| Formula | Space group | Case | Method | Remark | Work function φ [eV] |
|---|---|---|---|---|---|
| ScCu4P2 | R-3m | (11-20) surface, 9.8 Å film | r2SCAN+rVV10 | - | 4.50 |
| V2Pt | I4/mmm | (110) slab, 9.3 Å thick film | r2SCAN | - | 4.52 |
| NiAs-type nickel polonide | - | (10-10) slab, 3.6 Å thick film | r2SCAN | - | 4.11 |
| Hf2NbTe2 | I4/mmm | freestanding sheet, layer number N = 1 | LDA | - | 4.11 |
| Mg4NbPd5 | P4/mmm | (110) slab, 8.3 Å thick film | HSEsol | - | 4.08 |
| SrCaAg3 | Cmcm | (010) slab, 13.9 Å thick film | v2-sregTM | - | 2.96 |
| Ni7Al3 | C2/m | (010) surface, 3.6 Å film | r2SCAN+rVV10 | - | 4.75 |
| Ta4Pd | Fmmm | (001) slab, 11.1 Å thick film | HSE06 | - | 5.09 |
| Co2PtNi2Al5 | P4/mmm | (110) slab, 8.0 Å thick film | r2SCAN | - | 4.94 |
| TaPt | - | slab model of the (110) surface, approximately 9 Å in thickness, {11-22}-oriented in the parent hexagonal frame, nickel in place of the outermost platinum | SOGGA | - | 4.33 |
| Mg7In2 | P-31m | (11-20) surface, 8.3 Å film | PBEsol | doubtful: the cells may differ in a second way, such as a distortion that only some of them made, so their differences needn't come from the stated change | 3.64 |
| YAuBi2 | P4/nmm | (101) slab, 8.3 Å thick film | HSEsol | - | 4.28 |